Simulation summary

1. Fr(NH3)NH2 (Pnma): r²SCAN hole mass (along b) 4.5 m_e, hole mass (along c) 11 m_e, hole mass (along a) 26 m_e
2. triclinic Ni2Pd13 (P-1): r²SCAN (remark: metallic, and in good metals electrons carry most of the heat) bulk over shear modulus 3.14, longitudinal sound speed 4.75 km/s, transverse sound speed 2.25 km/s, mean sound speed 2.53 km/s, Debye temperature 308 K, minimum lattice thermal conductivity 0.86 W/(m K)
3. TaPd2Cu (I4/mmm): r²SCAN colour CIELAB (L*) 77, colour CIELAB (a*) -1, colour CIELAB (b*) 0.00, colour CIELAB (C*) 1
4. BaTe (P63/mmc): r2SCAN+rVV10 mean Bader charge (Ba) 1.40 e, mean Bader charge (Te) -1.40 e
5. NaCuCl2 (Pnma): r²SCAN electron density of states mass 0.59 m_e, effective density of conduction states at 300 K 1.1e+19 per cm³, distance to the next conduction band 0.57 eV, hole mass 4.7 m_e, hole density of states mass 8.3 m_e, effective density of valence states at 300 K 6e+20 per cm³
6. monoclinic Mn4Ta2O9 (Cc): r2SCAN+U shifted to the HSE06 gap refractive index at long wavelengths 2.10, electronic permittivity 4.43, refractive index at 589 nm 2.17, birefringence at long wavelengths 0.038, birefringence at 589 nm 0.041, Abbe number 24
7. orthorhombic LiTa6O15 (Pmc21): r²SCAN (remark: metallic, and in good metals electrons carry most of the heat) bulk over shear modulus 2.19, longitudinal sound speed 6.15 km/s, transverse sound speed 3.27 km/s, mean sound speed 3.66 km/s, Debye temperature 460 K, minimum lattice thermal conductivity 1.3 W/(m K)
8. Ni2P2Se3S3 (P1): r2SCAN+rVV10 band centre from the valence band top (filled shells, S 3p) -3.41 eV
9. rhombohedral CoSnO3 (R3c): r2SCAN+U shifted to the HSE06 gap refractive index at 589 nm (across c) 2.12, refractive index at 589 nm (along c) 2.05
10. cubic Sr2CoHfO6 (Fm-3m): HSE calculated band gap 2.33 eV
11. orthorhombic Rb2KU2O7 (Cmcm): r2SCAN+U formation energy -2.94 eV per atom
12. tetragonal Eu5Sn3H (I4/mcm): r²SCAN log moment slope with log volume 0.02, hydrostatic bulk modulus 36.2 GPa
13. hexagonal Sc3Al3C2O5 (P63/mmc): r²SCAN nearest neighbours (Al–O) 1.84 Å, nearest neighbours (Al–C) 2.01 Å, nearest neighbours (Sc–O) 2.13 Å, nearest neighbours (Sc–C) 2.38 Å
14. Nd2(C2O4)(HPO3)2·4H2O (P-1): r²SCAN mean electron effective mass 19.00 electron masses
15. orthorhombic PtF4 (Fdd2): r²SCAN mean Bader basin volume (Pt) 12.3 Å³, mean Bader basin volume (F) 12.8 Å³
16. orthorhombic Fe3B4 (Immm): r²SCAN log moment slope with log volume 1.40, hydrostatic bulk modulus 262 GPa